DFT results

Q: What does G0W0 from r2SCAN + r2SCAN relaxation energies give for the Ge_Pb defect in tetragonal lead(II) titanate [P4mm, No. 99] (remark: a charge may not be stable; the host's gap is unsure; not converged with the cell's size; not checked against measurements)?
A: The (+2/+1) defect level above the top of the valence band is 1.37 eV and the (+1/0) defect level above the top of the valence band is 1.02 eV.

Q: What does r2SCAN meta-GGA give for the Ru_Hf defect in monoclinic hafnium(IV) oxide [P2_1/c, No. 14] (most stable geometry for each charge state) (remark: the supercell may bias an open shell's anisotropy; not checked against measurements)?
A: The slope of the defect formation energy versus biaxial strain in the (001) plane (tensile positive) for charge state 0 is 92 meV/% and the formation energy change per unit tensile strain under [100] uniaxial stress, defect charge 0 is 8 meV/%.